Calculated properties

[r2SCAN+rVV10 on rescaled PBEsol geometries] Cu (Fm-3m), adsorbed atomic Si on the (100) surface, unreconstructed, with the step along [011], on the vicinal (9 -1 1) surface with terraces 11.4 Å wide, one Si per 7.6 Å of step (remark: this method missed its lab check): E_terrace − E_step (total energies at the most stable site of each kind, positive if the step is preferred) = 0.36 eV, shift in step-edge energy per unit length for terrace-to-step transfer of silicon = -48 meV/Å, log10 of the step-to-terrace site occupancy ratio (most stable site of each, dilute Boltzmann estimate at 25 °C) = 6.2, log10 of the step-to-terrace site occupancy ratio (most stable site of each, dilute Boltzmann estimate at 200 °C) = 3.9, log10 of the step-to-terrace site occupancy ratio (most stable site of each, dilute Boltzmann estimate at 400 °C) = 2.7